First-principles data

formula; space group; case; functional; remark; result
CoNi2Ga3; #123; -; r2SCAN; without LO-TO splitting; highest-frequency Γ mode without LO–TO splitting 239 cm-1
LuFCl2; C2/c; at 4 GPa; PET-OMat-S (machine-learned potential); -; V/N 18.6 Å3/atom
CaCo2GeP; #107; -; r2SCAN; -; "ρ 5.858 g/cm³; mean nearest-neighbour (NN) spacing 2.386 Å; lattice parameter a 3.826 Å; c lattice constant 10.13 Å; average Ca-site bond length (12 nearest neighbors) 3.034 Å"
Zn7Se4S2Te; #8; -; r2SCAN; -; formation enthalpy -0.83 eV/atom
IrZn2Ge; P63/mmc; -; r2SCAN; -; density of states within about 0.2 eV of the Fermi energy 0.183 states/eV per atom
MgZnSSe; #160; -2.4% equibiaxial strain in (10-10), other strain components zero; HSE06; -; calculated band-gap energy 3.20 eV
Pd4InGaAl4; C2/m; -3% uniaxial strain along [001], other dimensions held; HISS; -; "density of states within about 0.2 eV of the Fermi energy 0.198 states/eV per atom; E_strained − E_unstrained 10.61 meV atom⁻¹; σ (uniaxial, tension positive) -7.118 GPa"
Al2GaB2P5; #8; uniaxial strain ∥ [010]: +4.5%; HSE06; -; calculated band-gap energy 1.40 eV
Sr2FeAuP2; #187; -; PBEsol+DMFT; not the ground state; "largest screened d-shell local moment in the paramagnetic phase 2.525 μ_B; largest instantaneous d-electron local moment 2.663 μ_B"
TaNb3; #129; -; vdW-DF3-opt1; -; density of states within about 0.2 eV of the Fermi energy 1.484 states/eV per atom
Y2ScInN4; #139; -; PBEsol; -; V/N 13.2 Å3/atom
GeSiO4; #65; +1.6% equibiaxial strain in (010), other strain components zero; PBEsol; -; "E_strained − E_unstrained 10.28 meV atom⁻¹; half-trace of the in-plane stress tensor (compression negative) 11.66 GPa"